{"formula": "BiVSe₄", "sg": "#8", "case": "under an applied pressure of 0.5 GPa", "xc": "PBE+D3(BJ)", "longest distance from Bi to its first shell of neighbours [Å]": 2.929, "change in volume [%]": -1.113}